{"formula": "RuPtNi3Al3", "sg": "Amm2, #38", "xc": "SOGGA", "average DOS within approximately ±0.4 eV of the Fermi level [states/eV per atom]": 0.608}
{"formula": "Ti3As", "sg": "I-4", "case": "Ge substituting for As, 25% Ge", "xc": "DFT (r2SCAN)", "average DOS within approximately ±0.4 eV of the Fermi level [states/eV per atom]": 0.830}
{"formula": "HfZr5In6", "sg": "Immm", "xc": "HISS", "average DOS within approximately ±0.4 eV of the Fermi level [states/eV per atom]": 0.466}
{"formula": "Ba2PtCuSb2", "sg": "P-6m2, #187", "case": "neutral point defect C_{i}, 24 atoms per supercell", "xc": "DFT (PBEsol)", "average DOS within approximately ±0.4 eV of the Fermi level [states/eV per atom]": 0.354}
{"formula": "Nb3B2", "sg": "P4/mbm", "xc": "AM05", "average DOS within approximately ±0.4 eV of the Fermi level [states/eV per atom]": 0.317}
{"formula": "TiPt2CuAl2", "sg": "P2/m, #10", "xc": "HSEsol", "average DOS within approximately ±0.4 eV of the Fermi level [states/eV per atom]": 0.308}
{"formula": "Ti4Nb3", "sg": "P21/m", "case": "neutral Nb vacancy (site 2 of 3), 28-atom cell", "xc": "r2SCAN+D3(BJ)-ATM", "average DOS within approximately ±0.4 eV of the Fermi level [states/eV per atom]": 1.368}
{"formula": "Mg2IrZn2", "sg": "C2/c, #15", "case": "point defect Au_{Zn}, site fraction 1/12", "xc": "HSEsol", "average DOS within approximately ±0.4 eV of the Fermi level [states/eV per atom]": 0.271}
{"formula": "Fe3Co2Ni3", "sg": "P3m1, #156", "case": "point defect Mn_{Fe} (site 1 of 3), with 8.33% manganese", "xc": "SOGGA", "remark": "doubtful", "average DOS within approximately ±0.4 eV of the Fermi level [states/eV per atom]": 1.196, "spin polarization around the Fermi energy [%]": -26.31, "total spin magnetic moment of the cell [Bohr magnetons]": 41.4, "largest atomic spin magnetic moment [Bohr magnetons]": 2.346}
{"formula": "Sc4GaC2Sb", "sg": "P-6m2, #187", "case": "neutral point defect V_{C}, 32 atoms per supercell", "xc": "rev-vdW-DF2", "average DOS within approximately ±0.4 eV of the Fermi level [states/eV per atom]": 0.491}
{"formula": "BaAgVTe3", "sg": "P2_1/m, #11", "xc": "MS1", "average DOS within approximately ±0.4 eV of the Fermi level [states/eV per atom]": 0.222, "spin polarization around the Fermi energy [%]": 78.15, "largest atomic spin magnetic moment [Bohr magnetons]": 2.071}
{"formula": "Sc4Zn6SiGe", "sg": "Fmm2", "xc": "DFT (PBEsol)", "average DOS within approximately ±0.4 eV of the Fermi level [states/eV per atom]": 0.547, "maximum zone-centre vibrational frequency of the computational cell [1/cm]": 336.0}
{"formula": "Hf4TaSSe9", "sg": "P1, #1", "case": "neutral point defect V_{Se} (site 8 of 9), 30 atoms per supercell", "xc": "optB88-vdW", "average DOS within approximately ±0.4 eV of the Fermi level [states/eV per atom]": 0.199}
{"formula": "ordered W0.75Mo0.25", "sg": "Fm-3m, #225", "case": "neutral point defect Mo_{W} (next to 4 Mo and 4 W), 32 atoms per supercell", "xc": "HISS", "remark": "doubtful", "average DOS within approximately ±0.4 eV of the Fermi level [states/eV per atom]": 0.304}
{"formula": "FePt2Ni", "sg": "P4/mmm, #123", "case": "point defect Ge_{Fe}, site fraction 1/8", "xc": "DFT (PBEsol)", "average DOS within approximately ±0.4 eV of the Fermi level [states/eV per atom]": 0.911, "spin polarization around the Fermi energy [%]": -51.32, "total spin magnetic moment of the cell [Bohr magnetons]": 33.95, "largest atomic spin magnetic moment [Bohr magnetons]": 3.192}
{"formula": "Cr2TiNbN4", "sg": "P1, #1", "case": "point defect Cl_{N} (site 5 of 8), site fraction 1/16", "xc": "hybrid DFT (HSE06)", "average DOS within approximately ±0.4 eV of the Fermi level [states/eV per atom]": 0.215, "spin polarization around the Fermi energy [%]": -8.04, "total spin magnetic moment of the cell [Bohr magnetons]": 0.373, "largest atomic spin magnetic moment [Bohr magnetons]": 2.709}